DFT results

hybrid DFT (HSE06) run on CsYCdBr6 in P312, (11-20) surface, 10.7 Å film finished: VBM depth below vacuum = 7.6 eV
DFT (r2SCAN) run on Cu₂GeS₃ (100) surface in No. 36, 11.0 Å thin film finished: VBM depth below vacuum = 5.1 eV
mTASK run on CdMgSSe (010) surface in No. 26, 7.2 Å thin film finished: VBM depth below vacuum = 6.4 eV
r2SCAN+D3(BJ)-ATM run on CdO₃Sn (112̄0) surface in No. 161, 5.5 Å thin film finished: VBM depth below vacuum = 6.3 eV
hybrid DFT (HSE06) run on Cs4TeHI in I4mm, (100) surface, 8.5 Å film finished: VBM depth below vacuum = 2.9 eV
DFT (r2SCAN) run on BaS₃Te (001) surface in No. 62, 11.0 Å thin film finished: VBM depth below vacuum = 5.1 eV
DFT (LDA) run on BrCrSe in No. 156, freestanding sheet, layer count 3 (remark: doubtful) finished: VBM depth below vacuum = 4.7 eV
mBEEF run on F₂IKO₂ (100) surface in No. 29, 12.4 Å thin film finished: VBM depth below vacuum = 6.6 eV
DFT (LDA) run on GeP, freestanding sheet finished: VBM depth below vacuum = 5.9 eV
rVV10 run on InGa5Te3Se3 in Cm, sheet, 1 layer (remark: doubtful) finished: VBM depth below vacuum = 5.4 eV
hybrid DFT (HSE06) run on CaNi₂O₅ (100) surface in No. 59, 7.2 Å thin film finished: VBM depth below vacuum = 6.4 eV
DFT (r2SCAN) run on Ra2CaSeO6 in Fm-3m, (110) surface, 8.8 Å film finished: VBM depth below vacuum = 5.1 eV
TPSS run on Cd₂HgS₂Te (010) surface in No. 44, 12.9 Å thin film finished: VBM depth below vacuum = 5.0 eV
r2SCAN+D3(BJ)-ATM run on O₃SiZn (010) surface in No. 30, 3.6 Å thin film finished: VBM depth below vacuum = 6.4 eV
DFT (LDA) run on Hf₃S₃Se₂Te in No. 146, freestanding sheet, 1-layer (remark: doubtful) finished: VBM depth below vacuum = 5.7 eV
hybrid DFT (HSE06) run on AgAl₂CuS₄ (100) surface in No. 121, 13.3 Å thin film finished: VBM depth below vacuum = 6.6 eV